First-principles data

gas-phase dissociative ionization e⁻ + ZnMe(NSi2H6) → ZnMe + NSi2H6⁺ (rearranged) + 2 e⁻ by B2GP-PLYP-D3(BJ)//ωB97X-D3(BJ) (remark: not checked against measurements) → thermochemical threshold at 0 K 9.85 eV
gas-phase CO⁺ formation via e⁻ + RhH(CO) → RhH + CO⁺ + 2e⁻ by r2SCAN-D4//ωB97X-D3(BJ) (remark: not checked against measurements) → thermochemical threshold at 0 K 16.22 eV
gas-phase ion-pair formation e⁻ + MgH(OiPr) → Mg(OiPr)⁺ (rearranged) + H⁻ + e⁻ by PBE0-D3(BJ)//ωB97X-D3(BJ) (remark: not checked against measurements) → thermochemical threshold at 0 K 9.36 eV
gas-phase negative ion formation via e⁻ + PHCl2 → PHCl + Cl⁻ by CCSD(T)//ωB97X-D3(BJ) (remark: not checked against measurements) → thermochemical threshold at 0 K -0.25 eV
the gas-phase ion-pair formation e⁻ + Hf(SiMe3)(OMe)3 → Hf(OMe)3⁺ + SiMe3⁻ + e⁻ by PBE0-D3(BJ)//ωB97X-D3(BJ) (remark: not checked against measurements) → thermochemical threshold at 0 K 7.97 eV
gas-phase dissociative electron attachment e⁻ + THF → C4H7O⁻ (SMILES [CH]1CCCO1) + H, parent molecule: tetrahydrofuran by ωB97M-V//ωB97X-D3(BJ) (remark: not checked against measurements) → thermochemical threshold at 0 K 4.09 eV
gas-phase NCO⁺ formation via e⁻ + MoF5(NCO) → MoF5 + NCO⁺ + 2e⁻ by B2GP-PLYP-D3(BJ)//ωB97X-D3(BJ) (remark: not checked against measurements) → thermochemical threshold at 0 K 14.43 eV
the gas-phase dissociative electron attachment e⁻ + Hhfac → CF3C(OH)CC(O)CF3⁻ + H, parent molecule: hexafluoroacetylacetone (enol) by r2SCAN-D4//ωB97X-D3(BJ) (remark: not checked against measurements) → thermochemical threshold at 0 K 1.71 eV
gas-phase dissociative ionization e⁻ + PH(tBu) → PH⁺ + tBu + 2 e⁻ by ωB97M-V//ωB97X-D3(BJ) (remark: not checked against measurements) → thermochemical threshold at 0 K 12.57 eV
gas-phase dissociative electron attachment e⁻ + Ti(OtBu) → Ti⁻ + OtBu by r2SCAN-D4//ωB97X-D3(BJ) (remark: not checked against measurements; a ground state's spin is unsure) → thermochemical threshold at 0 K 3.56 eV
gas-phase dissociative ionization e⁻ + BH(OtBu) → BH⁺ + OtBu + 2 e⁻ by PBE0-D3(BJ)//ωB97X-D3(BJ) (remark: not checked against measurements) → thermochemical threshold at 0 K 14.89 eV
gas-phase negative-ion formation process NiF + e⁻ → F⁻ + Ni by B2GP-PLYP-D3(BJ)//ωB97X-D3(BJ) (remark: not checked against measurements) → thermochemical threshold at 0 K 0.97 eV
gas-phase dissociative ionization e⁻ + V(O)Me3 → V(O)Me2 + CH3⁺ + 2 e⁻ by PBE0-D3(BJ)//ωB97X-D3(BJ) (remark: not checked against measurements) → thermochemical threshold at 0 K 12.33 eV
gas-phase negative ion formation via e⁻ + GeH2I → GeHI + H⁻ by ωB97M-V//ωB97X-D3(BJ) (remark: not checked against measurements) → thermochemical threshold at 0 K 1.13 eV
the gas-phase ion-pair formation e⁻ + GaMe(O2CH) → Ga(O2CH)⁺ + CH3⁻ + e⁻ by r2SCAN-D4//ωB97X-D3(BJ) (remark: not checked against measurements) → thermochemical threshold at 0 K 10.39 eV
gas-phase dissociative electron attachment e⁻ + MoCl2(NCMe) → MoCl(NCMe)⁻ + Cl, NCMe: acetonitrile by r2SCAN-D4//ωB97X-D3(BJ) (remark: not checked against measurements) → thermochemical threshold at 0 K 3.44 eV